Simulation summary

crystal  case  theory  remark  result
amorphous In-Ga-Zn oxide (In:Ga:Zn = 5:1:6)  Zn atom (bonded to 4 O; 2.04 Å from the defect) at an O vacancy (charge 0; the missing O was bonded to 2 In and 2 Zn; nearest metals In at 1.8 Å, In at 1.9 Å, Zn at 2.0 Å, Zn at 2.6 Å and Ga at 3.7 Å)  HSE06 on r²SCAN geometries  such values missed their lab check; a learned potential made the glass  ⁶⁷Zn quadrupolar coupling constant C_Q -24.4 MHz
reaction Ti(CH3)Cp2* → Ti(CH3)(Cp)* + (Cp)* on N/Ti-terminated TiN(100)  -  harmonic transition-state theory on rev-vdW-DF2  this method missed its lab check on barriers  log10(k1/s⁻¹), forward step, T = 200 °C 11.2; log10(k1/s⁻¹), forward step, T = 300 °C 11.6; log10(k1/s⁻¹), forward step, T = 400 °C 11.8; log10(k_rev/s⁻¹) at 300 °C, per site at unit coverages 9.7
CH3* + O* → CH2* + OH* on Ir(100)  -  harmonic transition-state theory on RPBE//rev-vdW-DF2  a lower minimum lies just before the saddle  common logarithm of the rate constant of the forward reaction in s⁻¹ per site, at 200 °C and unit coverages 4.7; common logarithm of the rate constant of the forward reaction in s⁻¹ per site, at 300 °C and unit coverages 6.2; common logarithm of the rate constant of the forward reaction in s⁻¹ per site, at 400 °C and unit coverages 7.2
bare GaAs(110)  adsorbed product of the step WF6 → WF5* + F*, coverage 0.74 per nm²  r²SCAN on r²SCAN+rVV10 geometries  the product may have lower forms  change in vacuum level on adsorption (after minus before) 0.59 eV
As-vacancy defect near the interface of pseudomorphically strained In0.5Ga0.5P on GaAs(001)  in GaAs, 4.9 Å from interface 1, bonded to 4 Ga atoms  HISS  one site in one model; the defect moves or rebonds away from this site; not converged with the cell's size; the same calculation in HSE06 missed its lab check  defect effective U parameter centered on charge state -1 0.29 eV; defect effective U parameter centered on charge state -2 -0.44 eV
Al,V co-doped antipolar orthorhombic Pbca HfO2 with 3.12% Al and 3.12% V on the cation sites  relaxed lattice parameters and positions (zero stress), one Hf30AlVO64 SQS, no configurational averaging  r²SCAN+rVV10  -  ECN of O 3.4; mean bond length at O sites 2.112 Å
β-Si3N4(0001) with 6.0 NH2 and 6.0 NH per nm²  reaction N-H* + SbCl3 → N-SbCl2* + HCl (first ligand exchange), 1.50 nm² cell  RPBE//r²SCAN+rVV10  not checked against measurements  E_ads before reaction (negative = bound) -0.08 eV; net reaction energy including product desorption, from separated reactants to separated products 1.18 eV; best-site reaction energy including product desorption, from separated reactants to separated products (best of the sites found) 0.75 eV
Hf(CpH)Cp adsorbed on Hf/N-terminated HfN(100)  -  rev-vdW-DF2  -  shortest Hf–N bond length between adsorbate and surface 2.23 Å; shortest adsorbate-surface Hf-Hf bond length 3.22 Å; shortest C–Hf bond length between adsorbate and surface 2.39 Å; shortest H–Hf bond length between adsorbate and surface 2.24 Å; max. Hf-C bond length (adsorbate) 2.59 Å; r_max(C–C), adsorbate-internal bonds 1.54 Å